DFT results

When InMnGaF6 (P312) (+3% biaxial strain in the (0001) plane, other dimensions held) is calculated with PBEsol0, the largest local magnetic moment (spin contribution) is 4.483 Bohr magnetons, the E_strained − E_unstrained is 11.19 meV/atom and the mean in-plane stress (negative in compression) is 3.481 GPa. We ran HSE06 on Ba2SrPbTeS3 (Pm) (remark: doubtful: it includes the strain energy of another functional's geometry) and found that its enthalpy of mixing ΔH_mix from the P2/m end members Ba2SrPbTe4 and Ba2SrPbS4 is 26.78 meV/atom. We ran r2SCAN+SOC on CoAl intermetallic (P6/mmm, #191) and found that its net magnetic moment μ is 0.67 μ_B/atom. When the vanadium germanide VGe2 (I4/mmm, #139) is calculated with r²SCAN, the frequency of the lowest Γ-point optical mode (negative values denote imaginary frequencies) is 166.3 1/cm.